{"compound": "H interstitial close to the Si(001)/Al₂O₃ interface", "system": "3.7 Å from interface 1 into the Si, upper Si(001)–Al₂O₃ interface, q = +1: bonded to 2 Si, q = -1: bonded to 1 Si", "method": "hybrid DFT (HSE06)", "remark": "one site in one model; this method missed its lab check", "isotropic 29Si hyperfine parameter at the most spin-polarized atom in charge state 0 [MHz]": -157.0}
{"compound": "a Si vacancy with added H near the interface of HfSiO4 on Si(001)", "system": "3.1 Å into the Si from interface 1, the upper (001) face of Si against HfSiO4", "method": "hybrid DFT (HSE06)", "remark": "one site in one model; the defect moves or rebonds away from this site; its rebonding leaves an atom further out short of a bond; its depth differs with its charge; this method missed its lab check", "isotropic 29Si hyperfine parameter at the most spin-polarized atom in charge state +2 [MHz]": -240.2}
{"compound": "an O vacancy near the interface of nitrided SiO2 on the polar faces of 4H-SiC", "system": "2.0 Å into the amorphous SiO2 from interface 1, the Si face, (0001), of 4H-SiC against nitrided SiO2, at a site bonded to 2 Si", "method": "hybrid DFT (HSE06)", "remark": "one site in one model; the carrier is trapped on other atoms nearby; its rebonding leaves an atom further out short of a bond; this method missed its lab check", "isotropic 29Si hyperfine parameter at the most spin-polarized atom in charge state +1 [MHz]": -523.1}